Within r²SCAN+rVV10, an N atom (bonded to 2 C and Mo; accepting an H bond from O) of intact adsorbed Mo(NMe2)4 on amorphous HfO2 with 6.7 OH per nm² (coverage 0.84 per nm²) (remark: one small patch, and a learned potential made the glass; a lower magnetic state wasn't used; at best metastable, as a reacted form is lower) is found to have a N–C bond length of 1.46 Å, a N–Mo bond length of 2.12 Å, a d(H···A) of the H-bond accepted from O of 1.62 Å and a height above the topmost non-hydrogen atom of the adsorbate-free surface of 0.6 Å.